a free-standing (201) film of 8 cation layers cut from antipolar orthorhombic (Pbca) ZrO2, indexed on a 10.1 × 5.3 × 5.1 Å cell, with 6 H2O taken up on each face per 75 Å² cell by PBEsol on r²SCAN+rVV10 geometries (remark: the same calculation in r2SCAN+rVV10 missed its lab check) => surface energy σ (mean of both faces, relative to the crystal and free H2O at 0 K) -0.20 J m-2, total-energy change on adsorption per H₂O added to the pristine slab (negative if stabilizing) -1.288 eV
bixbyite In₂O₃ (Ia-3), Be_In, charge 0, spin 1/2, on the In site with 6 O at a mean 2.19 Å, about C1 symmetry, nucleus: O with 4 In at 2.16 to 2.28 Å, 2.62 Å from the atom with the most spin by r²SCAN on HSE06 geometries (remark: a lower, rearranged state exists; in a test radical the isotropic part was over 25% off the all-electron value) => ¹⁷O isotropic hyperfine coupling constant -21.5 MHz, ¹⁷O dipolar hyperfine coupling T (A∥ = a_iso + 2T) -21.6 MHz
otherwise bare Si₀.₅Ge₀.₅(001)-2×1 surface, biaxially strained by −2.0% to match the in-plane lattice of Si, reaction PH* → P* + H* (decomposition of an adsorbed fragment; the group's H moves to a surface Si atom that is two bonds from its site) bridging the two atoms of one dimer (Si and Si), surface supercell of 2.36 nm² by transition-state theory on HSE06-D3(BJ)//r²SCAN+rVV10 (remark: r2SCAN+rVV10 missed its lab check on barriers; one random arrangement of the alloy) => log10 of the rate constant in s⁻¹ at 400 °C 5.6, log10 of the rate constant in s⁻¹ at 600 °C 7.2, log10 of the rate constant in s⁻¹ at 800 °C 8.3, log10 of the rate constant in s⁻¹ at 1000 °C 9.0
4H-SiC, Be_Si-Ti_Si pair, first defect on the hexagonal (h) and second on the cubic (k) Si site, net magnetic moment 1 μB when the charge is -1 and 0 μB when it is -2 by HSE06 => mass-weighted structural difference ΔQ = (Σ m_i ΔR_i²)^½ between charge states -1 and -2 1.12 amu^½ Å, maximum atomic displacement between charge states -1 and -2 0.23 Å
O vacancy in the vicinity of the a-SiO₂/a-La₂O₃ interface, interface 2, depth 4.6 Å into a-SiO₂, first shell of 2 Si, Fermi energy at the a-La₂O₃ VBM, molecular O₂ as reference by HISS (remark: one site in one model; includes a wider rearrangement of the stack; not converged with the cell's size; not checked against measurements) => formation energy, charge state +1 4.89 eV
2D α-In₂Se₃-like AlGaSSe₂ with the bottom-to-top atomic sequence Se-Al-S-Ga-Se, coherent polarization reversal at fixed lattice, polar form having its fourfold metal below by LDA (remark: not checked against measurements) => switching barrier from the polar form 19.21 meV per 5-atom cell, barrier for switching back from the reversed form 405.73 meV per 5-atom cell
2H-phase MoTe₂ (P63/mmc) with 6.25% substitution of N for Te (dopant density 1.6×10²¹ cm⁻³), layered bulk crystal, periodic neutral dopants, pristine r2SCAN+rVV10 cell, no SOC by LAK on r²SCAN+rVV10 geometries (remark: not checked against measurements) => calculated second in-gap impurity band from the bottom, centroid E − E_VBM 1.18 eV, calculated second-lowest gap impurity band minimum relative to the VBM 0.87 eV, calculated top of the next-to-lowest impurity band within the gap, referenced to the VBM 1.34 eV, fractional occupancy of the second-lowest impurity band within the band gap 0.0 %, N character of the second-lowest impurity band in the band gap 0.0 %, N-neighbor share of the second-lowest in-gap impurity band 78 %
HfZrO4 (Pc), Al on Hf's site next to Sr on Hf's site, polar orthorhombic phase, Hf and Zr in alternate (001) planes, charge -3, atom: Sr with 8 O at 2.34 to 3.06 Å, part of the defect by PBEsol ΔSCF on r²SCAN geometries (remark: such values missed their lab check, which had only other elements) => Sr 3d core-level shift with respect to Sr_Hf in the -2 charge state 0.19 eV
clean Si(111)-2×2 with adatoms, reaction As4(g) → As4* (adsorption of a growth species), 1.54 nm² cell by r²SCAN+rVV10 (remark: not checked against measurements; includes a rearrangement of the surface) => ΔE_ads (negative when energetically favorable) -1.39 eV
mono-F-terminated Ge(100)-(2×1) (one F bonded to each dimer atom), etch step (*Ge)2GeF2 + Cl(g) → (*Ge)GeClF2 + *Ge• (Cl• breaking the Ge-Ge back bond; once the site has reacted with 1 F2), cell area 1.28 nm² by RPBE//r²SCAN+rVV10 (remark: not checked against measurements; its electronic state is in doubt; without the halogen atom's spin-orbit coupling) => ΔE from the separated reactants to the product -1.53 eV
reactant complex of the gas-phase ligand exchange WOF4 + Al(N(CH3)2)3 → WO(N(CH3)2)F3 + Al(N(CH3)2)2F, singlet state by ωB97X-D3(BJ) => entropy relative to the separated reactants at 298 K and 1 bar -183.2 J/(mol K), O–Al distance for the extra bond between the two reactants 1.88 Å, MBO of the extra O–Al bond between the two reactants 0.59, sum of Hirshfeld charges on the atoms of the first reactant -0.08 e
organosilicate glass (SiCOH) with CH3/Si = 1/3 (Si₃₀C₁₀O₅₅H₃₀ model), reaction Si-O + H2S → Si-SH + H-O of one molecule with one Si-O bond, one 1.63 Å bond chosen for a low-energy final state, first coordination shell 3 O + 1 C around the attacked Si and 2 Si around the leaving O, whose bond angle is 151° by transition-state theory on r²SCAN+rVV10 (remark: not checked against measurements; the glass is a bond-switching model; may be several orders of magnitude too high; no tunnelling or back reaction) => intrinsic rate constant at 25 °C with the molecule in place at the bond (log10 of the value in s⁻¹) -13.7, reaction rate per bond at 25 °C in equilibrium with a gas reservoir at 1 bar (log10 of the value in s⁻¹) -23.0
monoclinic (P21/c) ZrO2 with Sc on 12.5% of the cation sites and compensating vacancies on 3.12% of the O sites, clamped to the polar phase's (001) plane at +2% biaxial strain, in its own lowest orientation, one quasi-random Zr28Sc4O62 cell by r2SCAN (remark: not checked against measurements) => mean static dielectric constant at fixed strain 19.4, static out-of-plane κ at fixed strain, long and twofold axes in the film plane 21.2, average high-frequency dielectric constant ε_∞ 4.73, lowest eigenvalue of the clamped static dielectric tensor 16.8, second-largest principal static permittivity at constant strain 20.1, largest principal low-frequency dielectric constant, clamped (fixed strain) 21.3
α-AlF₃(01-12) at its sixfold-coordinated site, reaction Al* + 3 F* + 3 H2O(g) → Al vacancy + Al(OH)3(g) + 3 HF(g) at a top Al atom (originally bonded to 6 F), cell area 1.92 nm² by ωB97M-V//r²SCAN+rVV10 (remark: r2SCAN+rVV10 missed its lab check on which materials etch) => total reaction energy per atom removed 6.92 eV
rhombohedral BaTiO₃, Mg_Ti, atoms exchanged with reservoirs of the pure elements by r²SCAN with HSE06 band edges (remark: not checked against measurements) => defect formation energy at mid-gap 3.75 eV, most stable charge state with the Fermi level at midgap -2 e
diamond(100)-(2×1), with one H on each dimer atom, after adsorbing 2.0 O per nm², reaction 1/2 O2(g) → O(surface), 1.01 nm² cell by rev-vdW-DF2//r²SCAN+rVV10 (remark: r2SCAN+rVV10 missed its lab check on metals; a rebuilt layer, which a real surface needn't reach) => coverage-averaged reaction energy, 0 → this coverage -1.74 eV, average reaction energy from 1.0 per nm² to this coverage -1.80 eV
amorphous oxide of In and Zn in the atomic ratio 1:5, Zn atom (bonded to 4 O at 1.94 to 2.02 Å) (the lower in coupling of 2 such), melt-quench model no. 4, without defects by LAK on r²SCAN geometries (remark: such values missed their lab check; a learned potential made the glass) => QCC C_Q for Zn-67 -13.2 MHz
WC (P-6m2), vacancy-assisted Re migration, substituting for W, as a complex with a vacant W site by r2SCAN => Q_B(Re, TS) from Bader charge analysis 1.07 e, magnetic moment of Re at the transition state 0 Bohr magnetons, relaxation volume at the saddle point -0.7 Å3, closest Re-C contact in the saddle-point configuration 2.14 Å
InGaZnO₄, knocked-on oxygen atom, layered Ga/Zn-ordered structure (b < a < c), 1 Ga + 3 In bonded neighbours, 182-atom box, T = 0 K, kick tilted about 3° from [010], 43° off the nearest bond direction, miss distance 0.2 Å to the O atom 3.3 Å ahead by r²SCAN molecular dynamics (remark: this method missed its lab check in oxides; may be off, as a trajectory didn't conserve energy well; may depend on the k-points and the cell's size) => displacement threshold T_d for residual damage of any type 15.0 eV, threshold displacement energy for Frenkel pair formation (not necessarily involving the struck atom) 15.0 eV
amorphous Ga2O3, Ga atom (neighbours O at 1.85, 1.85 and 1.95 Å; H at 1.59 Å; nearest metal Ga at 3.09 Å; 1.59 Å from the defect) at an O vacancy holding two H (charge 0; as two H on metals; the missing O was bonded to 3 Ga; nearest metals Ga at 1.9 Å, Ga at 2.2 Å, Ga at 2.6 Å, Ga at 2.7 Å and Ga at 2.9 Å) by HSE06 ΔSCF on r²SCAN geometries (remark: not checked against measurements; a learned potential made the glass) => XPS chemical shift ΔE_b of the Ga 2p level relative to its mean in the defect-free film -0.29 eV
HfH(NH)Cl* → HfHCl* + NH* on Hf/N-terminated HfN(100) by rev-vdW-DF2 => transition-state Hf–N bond length for the bond being broken 3.12 Å, magnitude of the TS imaginary frequency with the slab atoms held fixed 228 cm-1, q_Bader(ads) at the TS -1.21 e, change in forward activation energy on including zero-point energy -0.03 eV
amorphous In-Ga-Zn oxide (In:Ga:Zn = 1:4:1), O atom (of a hydroxyl; neighbours Ga at 1.97 Å (which has 4 O), Ga at 1.97 Å (5 O); H at 0.983 Å; 0.98 Å from the defect) at interstitial H (charge +1; as a hydroxyl; nearest metals Ga at 2.4 Å, Ga at 2.4 Å, Ga at 2.7 Å, In at 3.1 Å and Ga at 3.1 Å), 1 eV broadening, energy scale calibrated to ZnO's measured peak by LAK with a full core hole on r²SCAN geometries (remark: not checked against measurements; a learned potential made the glass) => O K-edge XANES peak height (absolute cross section, peak 1 of 2) 1.79 Mb, oxygen K-edge photoabsorption cross section at peak 2 of 2 0.49 Mb
α-cristobalite SiO₂(101) surface with 4.9 single silanol groups/nm², reaction O-H* + SiMe2Cl2 → O-SiMe2Cl* + HCl (first ligand exchange), simulation cell of area 1.63 nm² by HSE06-D3(BJ)//r²SCAN+rVV10 with a CCSD(T) cluster correction (remark: not checked against measurements) => adsorption energy E_ads of the reactant (negative = exothermic) -0.61 eV, overall reaction energy ΔE (isolated reactants → isolated products) -0.54 eV, energy change on going from infinitely separated reactants to surface-bound products, before any desorb -0.73 eV, ΔE for desorption of the volatile product 0.19 eV
initially bare GaAs(110), after adsorbing 8.9 H per nm², reaction H(g) → H(surface), 1.35 nm² cell by RPBE//r²SCAN+rVV10 (remark: r2SCAN+rVV10 missed its lab check on metals) => coverage-averaged reaction energy, 0 → this coverage -2.28 eV
AlN (space group P6_3mc) doped with 6.7×10²⁰ cm⁻³ of Ge replacing 1.39% of the Al atoms, periodic dopants in the neutral charge state, lattice vectors of the r2SCAN-relaxed undoped host, spin-orbit effects omitted by LAK on r²SCAN geometries (remark: not checked against measurements) => total magnetic moment per dopant 1 Bohr magnetons, μ(Ge) 0.29 Bohr magnetons, spin moment on the atoms adjacent to Ge 0.45 Bohr magnetons
Ni₂Al₃ (P-3m1), Si dissolved, chemical-potential range limited by precipitation of the pure elements or by vacancies forming spontaneously, without other compounds as competing phases by r2SCAN (remark: this method missed its lab check) => equilibrium activation energy for diffusion by the Al vacancy mechanism, relative to its most stable site (Ni-rich limit) 3.17 eV, activation energy for Al-vacancy-mediated diffusion at equilibrium under Al-rich conditions, referenced to the most stable site 4.23 eV
WO₃ (amorphous), reaction W-O + HF → W-F + H-O of one molecule with one W-O bond, transition state for attack on a representative 1.94 Å W–O bond, attacked W coordinated by 6 O, leaving O by 2 W at 121° to that bond by r²SCAN+rVV10 (remark: a learned potential made the glass; its cells are open ones, with large voids; the attacked bond doesn't fully break) => Bader charge on the attacked W atom 3.04 e, QTAIM charge of the leaving O atom -1.15 e, Bader effective charge of the F atom originating from the molecule -0.67 e, net atomic charge of the transferred H from Bader analysis 0.70 e
amorphous oxide of In and Ga in the atomic ratio 2:1, In atom (bonded to 4 O and 1 H; to 6 O without the defect; 2.00 Å from the defect) at interstitial H (charge -1; as H on metal; nearest metals In at 1.8 Å, In at 2.0 Å, Ga at 2.4 Å, Ga at 3.3 Å and Ga at 3.6 Å) by r2SCAN (remark: not checked against measurements; a learned potential made the glass; usually not the lowest form at this charge; without the cell's charged background, about 0.2 eV higher per unit of positive charge; with the core hole its sign may differ) => initial-state In 1s core-level shift (CLS) from the mean In binding energy in the defect-free film 0.38 eV, initial-state ΔBE(In 1s) vs. the same atom without the defect 0.16 eV
corundum (Al₂O₃), Y_Al-Zr_Al pair, energetically preferred configuration in each charge state by DD-r²SCAN (remark: the supercell may bias an open shell's anisotropy; not checked against measurements) => slope of defect formation energy vs. (001) biaxial tensile strain, charge state -1, Fermi level at VBM -889 meV/%, strain derivative of the defect formation energy for uniaxial stress along [100] (tensile strain positive), charge state -1, E_F at the VBM, minimum over defect orientations -359 meV/%, upper limit over orientations of the formation energy vs. tensile strain slope, uniaxial stress along [100], charge -1, Fermi energy at the valence band edge -287 meV/%
single Cr adatom on the Ag(100) surface by transition-state theory on r²SCAN+rVV10 (remark: this method missed its lab check on barriers; the prefactor is assumed, and may be tenfold off) => exchange rate per path with a surface atom at 25 °C 15 s⁻¹, exchange rate per path with a surface atom at 100 °C 2900 s⁻¹, exchange rate per path with a surface atom at 250 °C 1.2e+06 s⁻¹, exchange rate per path with a surface atom at 400 °C 3.3e+07 s⁻¹
Cr adatom on a freestanding 1T-phase HfS₂ monolayer by rev-vdW-DF2 => stable charge state at midgap Fermi level 1 e
pristine Ta(110) surface, reaction Mo(CO)6 → Mo(CO)5* + CO* (dissociative adsorption), surface supercell of 1.23 nm² by r²SCAN+rVV10 (remark: not checked against measurements) => E_ads before reaction (negative = bound) -10.38 eV, ΔE_rxn from the separated reactants to the product -9.15 eV, product energy referenced to the separated reactants, at the energetically preferred site found -9.98 eV